Computed values

vdW-DF-cx gives monoclinic PbSnBa₂O₆ in No. 12 (+2% uniaxial strain along [100], other dimensions held) a calculated minimum direct energy gap of 0.370 eV.

r2SCAN+rVV10 gives tetragonal Ga₂Mn₄VTa in No. 139 (remark: doubtful) an E_f of -0.24 eV/atom.